DFT results

r2SCAN predicts that BaCaGe (space group P4/nmm) has a mean atomic volume of 34.0 Å3/atom.
r2SCAN gives TaFeRh6 (space group P4/mmm) a mean atomic volume of 14.0 Å3/atom.
r2SCAN+rVV10 gives RbLiUS3 (space group Cmcm) a mean atomic volume of 25.3 Å3/atom.
r2SCAN gives SrCaCu (space group C2/m) a mean atomic volume of 33.5 Å3/atom.
r2SCAN+rVV10 predicts that CsZnO (space group Immm) has a mean atomic volume of 26.9 Å3/atom.
r2SCAN predicts that ScMgAgSn (space group Pmmm) has a mean atomic volume of 20.6 Å3/atom.
r2SCAN+U+rVV10 gives AgMn5Cl12 (space group C2/m) a mean atomic volume of 22.9 Å3/atom.
r2SCAN predicts that CrAu7 (space group Fm-3m) has a mean atomic volume of 17.3 Å3/atom.